compound; system; method; remark; result
InGaZnO4 (amorphous); "O atom (neighbours Ga at 1.82 Å (which has 3 O), Ga at 1.83 Å (4 O), In at 2.17 Å (6 O); 2.75 Å from the defect) at an O vacancy (charge +1; the missing O was bonded to 1 Ga and 3 Zn; nearest metals Ga at 1.6 Å, Zn at 2.0 Å, Zn at 2.7 Å, Zn at 2.8 Å and Ga at 3.6 Å)"; LAK on r2SCAN geometries; "a learned potential made the glass; this form is never the stable one in HSE06"; "Ns↑ − Ns↓ in the atom's PAW sphere 0.004 electrons; p-orbital spin population in the atom's PAW sphere 0.060 electrons"
amorphous indium gallium zinc oxide with an atomic ratio of In:Ga:Zn = 1:3:6; "In atom (neighbours O at 2.14, 2.17, 2.17, 2.17, 2.23 and 2.27 Å; nearest metal Zn at 3.01 Å; 7.01 Å from the defect) at an O vacancy (charge +1; the missing O was bonded to 1 In, 1 Ga and 1 Zn; nearest metals In at 2.1 Å, Ga at 2.2 Å, Zn at 2.4 Å, Zn at 3.2 Å and Ga at 3.2 Å)"; LAK on r2SCAN geometries; "a learned potential made the glass; it may ionize in a larger cell; this form is never the stable one in HSE06"; "Ns↑ − Ns↓ in the atom's PAW sphere 0.002 electrons; p-orbital spin population in the atom's PAW sphere 0.000 electrons; local d spin magnetization in the PAW sphere 0.000 electrons"
amorphous In-Ga-Zn oxide (In:Ga:Zn = 4:2:3); "O atom (neighbours Ga at 1.85 Å (which has 4 O), Zn at 1.99 Å (4 O), In at 2.20 Å (5 O), In at 2.54 Å (4 O); 3.18 Å from the defect) at an O vacancy (charge +1; the missing O was bonded to 2 In and 2 Zn; nearest metals In at 1.9 Å, Zn at 2.2 Å, In at 2.3 Å, Zn at 2.6 Å and In at 3.4 Å)"; r²SCAN; "a learned potential made the glass; this form is never the stable one in HSE06"; "Ns↑ − Ns↓ in the atom's PAW sphere 0.010 electrons; p-orbital spin population in the atom's PAW sphere 0.072 electrons"
amorphous indium gallium zinc oxide with an atomic ratio of In:Ga:Zn = 5:1:6; "In atom (neighbours O at 2.04, 2.12, 2.17, 2.21 and 2.25 Å; nearest metal In at 3.13 Å; 3.01 Å from the defect) at an O vacancy holding one H (charge 0; as H on metal; the missing O was bonded to 3 In and 1 Ga; nearest metals In at 2.2 Å, Ga at 2.5 Å, In at 2.7 Å, In at 2.9 Å and Zn at 3.4 Å)"; r²SCAN; "a learned potential made the glass; it may ionize in a larger cell; this form is never the stable one in HSE06"; "Ns↑ − Ns↓ in the atom's PAW sphere 0.003 electrons; p-orbital spin population in the atom's PAW sphere 0.002 electrons; local d spin magnetization in the PAW sphere 0.001 electrons"
amorphous In-Ga-Zn oxide (In:Ga:Zn = 1:3:2); "Zn atom (neighbours O at 1.89, 1.97 and 2.01 Å; nearest metal In at 2.77 Å; 4.78 Å from the defect) with the most spin in its sphere at an O vacancy holding one H (charge 0; as H on metal; the missing O was bonded to 1 In, 1 Ga and 2 Zn; nearest metals Ga at 1.6 Å, Zn at 1.9 Å, In at 2.6 Å, Zn at 2.6 Å and Zn at 3.6 Å)"; HSE06 on r2SCAN geometries; "a learned potential made the glass; it may ionize in a larger cell; this form is never the stable one in HSE06"; "Ns↑ − Ns↓ in the atom's PAW sphere 0.085 electrons; p-orbital spin population in the atom's PAW sphere 0.063 electrons; local d spin magnetization in the PAW sphere 0.003 electrons"
amorphous Ga-Zn-O with Ga:Zn = 1:5; "O atom (neighbours Ga at 1.85 Å (which has 4 O), Zn at 1.96 Å (3 O), Zn at 2.09 Å (5 O), Zn at 2.13 Å (4 O); 3.35 Å from the defect) at an O vacancy (charge +1; the missing O was bonded to 4 Zn; nearest metals Zn at 1.8 Å, Zn at 1.9 Å, Zn at 2.0 Å, Zn at 2.4 Å and Zn at 3.1 Å)"; r²SCAN; "a learned potential made the glass; this form is never the stable one in HSE06"; "Ns↑ − Ns↓ in the atom's PAW sphere 0.005 electrons; p-orbital spin population in the atom's PAW sphere 0.045 electrons"
Ga2O3 (amorphous); "O atom (neighbours Ga at 1.87 Å (which has 4 O), Ga at 1.88 Å (5 O), Ga at 1.92 Å (3 O); 2.99 Å from the defect) at an O vacancy (charge +1; the missing O was bonded to 3 Ga; nearest metals Ga at 1.7 Å, Ga at 2.0 Å, Ga at 2.3 Å, Ga at 3.1 Å and Ga at 3.2 Å)"; r²SCAN; "a learned potential made the glass; this form is never the stable one in HSE06"; "Ns↑ − Ns↓ in the atom's PAW sphere 0.007 electrons; p-orbital spin population in the atom's PAW sphere 0.060 electrons"
amorphous indium gallium zinc oxide with an atomic ratio of In:Ga:Zn = 1:2:1; "O atom (neighbours Ga at 1.84 Å (which has 3 O), Zn at 1.96 Å (4 O), In at 2.23 Å (6 O); 3.27 Å from the defect) at an O vacancy (charge +1; the missing O was bonded to 2 In and 1 Ga; nearest metals Ga at 1.9 Å, In at 2.2 Å, In at 2.3 Å, Zn at 2.9 Å and In at 3.7 Å)"; HSE06 on r2SCAN geometries; "a learned potential made the glass; this form is never the stable one in HSE06"; "Ns↑ − Ns↓ in the atom's PAW sphere 0.004 electrons; p-orbital spin population in the atom's PAW sphere 0.038 electrons"
amorphous Ga-Zn oxide (Ga:Zn = 1:2); "Zn atom (neighbours O at 1.92, 1.92, 2.02 and 2.32 Å; nearest metal Ga at 2.87 Å; 2.09 Å from the defect) at an O vacancy (charge +1; the missing O was bonded to 4 Zn; nearest metals Zn at 1.7 Å, Zn at 2.1 Å, Zn at 2.1 Å, Zn at 2.6 Å and Zn at 3.2 Å)"; HSE06 on r2SCAN geometries; "a learned potential made the glass; this form is never the stable one in HSE06"; "Ns↑ − Ns↓ in the atom's PAW sphere 0.004 electrons; p-orbital spin population in the atom's PAW sphere 0.010 electrons; local d spin magnetization in the PAW sphere 0.015 electrons"
amorphous Ga-Zn-O with Ga:Zn = 5:1; "Ga atom (neighbours O at 1.82, 1.84, 1.85 and 1.85 Å; nearest metal Ga at 3.09 Å; 3.67 Å from the defect) at an O vacancy holding one H (charge 0; as H on metal; the missing O was bonded to 3 Ga; nearest metals Ga at 1.6 Å, Ga at 1.8 Å, Ga at 2.3 Å, Ga at 3.4 Å and Ga at 3.5 Å)"; HSE06 on r2SCAN geometries; "a learned potential made the glass; this form is never the stable one in HSE06"; "Ns↑ − Ns↓ in the atom's PAW sphere 0.003 electrons; p-orbital spin population in the atom's PAW sphere 0.003 electrons; local d spin magnetization in the PAW sphere 0.001 electrons"
amorphous Ga-Zn-O with Ga:Zn = 1:1; "H atom (neighbours Ga at 1.60 Å (which has 3 O), Zn at 2.03 Å (4 O); nearest O at 2.52 and 2.71 Å) at an O vacancy holding one H (charge 0; as H on metal; the missing O was bonded to 2 Ga and 1 Zn; nearest metals Zn at 1.9 Å, Ga at 1.9 Å, Ga at 2.3 Å, Zn at 3.3 Å and Ga at 3.3 Å)"; HSE06 on r2SCAN geometries; "a learned potential made the glass; this form is never the stable one in HSE06"; Ns↑ − Ns↓ in the atom's PAW sphere 0.002 electrons
amorphous indium gallium zinc oxide with an atomic ratio of In:Ga:Zn = 3:1:1; "In atom (neighbours O at 2.04, 2.06 and 2.12 Å; H at 2.29 Å; nearest metal In at 3.23 Å; 2.07 Å from the defect) with the most spin in its sphere at an O vacancy holding one H (charge 0; as H on metal; the missing O was bonded to 4 In; nearest metals In at 2.1 Å, In at 2.1 Å, In at 2.6 Å, In at 2.6 Å and In at 2.9 Å)"; HSE06 on r2SCAN geometries; "a learned potential made the glass; it may ionize in a larger cell; this form is never the stable one in HSE06"; "Ns↑ − Ns↓ in the atom's PAW sphere 0.160 electrons; p-orbital spin population in the atom's PAW sphere 0.093 electrons; local d spin magnetization in the PAW sphere 0.005 electrons"